Computed values

We ran PET-MAD-S 1.6 (machine-learned potential) on NaAlS2 (space group #166) and found that its lowest optical phonon at the zone centre (negative if imaginary) is -105.4 cm⁻¹.
We ran HSE06 on MgIr4Zn2Ga (space group #123) and found that its lowest optical phonon at the zone centre (negative if imaginary) is 76.57 cm⁻¹.
We ran LDA on Pd2AgZn (space group Fm-3m) (at 16 GPa) and found that its lowest optical phonon at the zone centre (negative if imaginary) is 183.1 cm⁻¹.
We ran HISS on KLiCu2Br4 (space group #23) (uniaxial [010] strain of -0.5%) and found that its lowest optical phonon at the zone centre (negative if imaginary) is 31.79 cm⁻¹.
When LuO2 (space group C2/m) is calculated with PBEsol, the lowest optical phonon at the zone centre (negative if imaginary) is 101.9 cm⁻¹, the mean electronic relative permittivity is 4.338 and the long-wavelength refractive index (mean over directions) is 2.083.
We ran PBEsol on MgMnC2O6 (space group #148) (-1% (10-10) biaxial strain) and found that its lowest optical phonon at the zone centre (negative if imaginary) is 170.0 cm⁻¹.
We ran SevenNet-l3i5 (machine-learned potential) on Li2Cd2PBi (space group R3m) and found that its lowest optical phonon at the zone centre (negative if imaginary) is 34.85 cm⁻¹.
When Sr2AgAuCu2Si4 (space group C222) is calculated with r²SCAN, the lowest optical phonon at the zone centre (negative if imaginary) is 57.87 cm⁻¹.
When K4ZnSb2 (space group R-3m) (-1% biaxial strain in the (10-10) plane) is calculated with r²SCAN, the lowest optical phonon at the zone centre (negative if imaginary) is 24.47 cm⁻¹, the mean electronic relative permittivity is 4.688 and the long-wavelength refractive index (mean over directions) is 2.165.
When Ta2O5 (space group #65) (+2% (001) biaxial strain) is calculated with PBEsol, the lowest optical phonon at the zone centre (negative if imaginary) is -89.66 cm⁻¹.
We ran SOGGA on NaTlO2 (space group #160) and found that its lowest optical phonon at the zone centre (negative if imaginary) is 101.3 cm⁻¹.
We ran PBEsol on MnRh2Al3 (space group #123) (-1.5% (001) biaxial strain) and found that its lowest optical phonon at the zone centre (negative if imaginary) is 126.6 cm⁻¹.
We ran HSE06 on KLiZrF6 (space group #149) and found that its lowest optical phonon at the zone centre (negative if imaginary) is 85.23 cm⁻¹.
When NbSn3S8 (space group P-3m1) (at 0.5 GPa) is calculated with HSE06+D3(BJ), the lowest optical phonon at the zone centre (negative if imaginary) is -69.18 cm⁻¹.
When ScCd3AlO6 (space group R3m) is calculated with r²SCAN, the lowest optical phonon at the zone centre (negative if imaginary) is 24.35 cm⁻¹.
When Na3Sr3AsSb2 (space group P-62m) (at 4.5 GPa) is calculated with vdW-DF2, the lowest optical phonon at the zone centre (negative if imaginary) is 93.32 cm⁻¹.
We ran PBEsol on ordered Mg0.5Hg0.5Se (space group #122) (uniaxial [001] strain of +1%) and found that its lowest optical phonon at the zone centre (negative if imaginary) is 28.12 cm⁻¹.
We ran r²SCAN on ordered KCl0.5Br0.5 (space group #123) and found that its lowest optical phonon at the zone centre (negative if imaginary) is 48.52 cm⁻¹.
We ran PBEsol on Mg2Cd4S3Se3 (space group #156) (at 3 GPa) and found that its lowest optical phonon at the zone centre (negative if imaginary) is 20.80 cm⁻¹.
When Au3VSe4 (space group #215) (+0.75% (110) biaxial strain) is calculated with HSE06, the lowest optical phonon at the zone centre (negative if imaginary) is 29.17 cm⁻¹.
We ran vdW-DF-cx on CdSe (space group Fm-3m) (+2.4% biaxial strain in the (110) plane) and found that its lowest optical phonon at the zone centre (negative if imaginary) is 65.29 cm⁻¹.
When In3Ga2AsSb4 (space group R3m) is calculated with LDA, the lowest optical phonon at the zone centre (negative if imaginary) is 26.76 cm⁻¹.
We ran r²SCAN on MgTaCo2 (space group #123) (+0.8% (001) biaxial strain) and found that its lowest optical phonon at the zone centre (negative if imaginary) is 149.4 cm⁻¹.
We ran SevenNet-0 (machine-learned potential) on Cd2ZnSe3 (space group #9) and found that its lowest optical phonon at the zone centre (negative if imaginary) is 37.96 cm⁻¹.
When AlGaSnI6 (space group R3) (+1% uniaxial strain along [1-100]) is calculated with rVV10, the lowest optical phonon at the zone centre (negative if imaginary) is 26.05 cm⁻¹.
We ran PET-OMAD-S (machine-learned potential) on AgGaCl3Br (space group P1) (+2% uniaxial strain along [100], other dimensions held) and found that its lowest optical phonon at the zone centre (negative if imaginary) is 29.20 cm⁻¹.
When Mg2AgGaSe4 (space group I-42m) is calculated with SevenNet-0+D3(BJ) (machine-learned potential), the lowest optical phonon at the zone centre (negative if imaginary) is 37.56 cm⁻¹.
We ran r²SCAN on CrMo3Ru2 (space group #166) and found that its lowest optical phonon at the zone centre (negative if imaginary) is 80.89 cm⁻¹.
When NaCuC2 (space group #123) (+1% [100] uniaxial strain, lateral dimensions fixed) is calculated with r²SCAN, the lowest optical phonon at the zone centre (negative if imaginary) is 98.21 cm⁻¹.
We ran PBEsol on MgZnTe2 (space group P-4m2) (+1% biaxial strain in the (100) plane) and found that its lowest optical phonon at the zone centre (negative if imaginary) is 50.77 cm⁻¹.
We ran PBEsol+D3(BJ) on Ga2AlP2As (space group #156) and found that its lowest optical phonon at the zone centre (negative if imaginary) is 63.93 cm⁻¹.
We ran r²SCAN+rVV10 on beta-KrF2 (space group #136) and found that its lowest optical phonon at the zone centre (negative if imaginary) is 32.27 cm⁻¹.